PBEsol predicts that As on Zn's site in zinc-blende ZnSe (space group F-43m) (charge +1) (remark: from a small supercell, whose images affect the defect strongly) has an on-site force constant of As (in any direction) of 7.4 eV/Å².